{"compound": "Rh7Pt", "space_group": "No. 225", "system": "point defect Zn_Pt, 1-in-4 replacement", "method": "DFT-r2SCAN", "cell length a [angstrom]": 7.626, "mean dopant–neighbour distance over the 12 closest atoms [angstrom]": 2.688, "change in average atomic volume [%]": -0.378}